First-principles data

crystal  space group  system  method  theoretical bandgap [eV]  experiment
PdLa  Cmcm, orthorhombic  -  hybrid DFT (HSE06)  0.00  -
NbLaBa2O6  C2/m, monoclinic  -  DFT-PBEsol  3.11  -
Zn5MgS2Se4  Cm, monoclinic  -1.5% uniaxial strain along [001]  hybrid DFT (HSE06)  2.79  -
AgBaCl6  R-3m, rhombohedral  -  hybrid DFT (HSE06)  0.00  -
AgSbSn  Pmc21, orthorhombic  -  HISS  0.00  -
Cd2Zn3S2Te3  Cm, monoclinic  -  DFT (LDA)  0.33  -
TiSiC2  P3m1, trigonal  at 9 GPa  DFT-PBEsol  1.04  -
CaMgO2 (calcium magnesium oxide)  P4/nmm, tetragonal  -  hybrid DFT (HSE06)  4.37  -
ordered Sr0.25Ca0.75S  P4/mmm, tetragonal  -  DFT (LDA)  2.19  -
Ta4CN3  Cmm2, orthorhombic  -  hybrid DFT (HSE06)  0.00  -
Al2SSe2  Imm2, orthorhombic  -  DD-PBE0  3.65  -
C11b Cr2Al  I4/mmm  +1.6% biaxial strain in the (110) plane  HISS  0.00  -
Sr2MnSnO6  I4/m  -  hybrid DFT (HSE06)  2.07  -
Al6Pt4NbTa  I4/mmm, tetragonal  -  DFT-PBEsol  0.00  -
ordered Mg0.5Zn0.5O  R-3m, rhombohedral  +1.8% shear strain between [0001] and [11-20]  mBEEF  3.36  Mg0.5Zn0.5O (alloy): band gap = 4.5 eV (film, metastable solid solution)
AuZrPO5  C2/c  -  hybrid DFT (HSE06)  3.95  -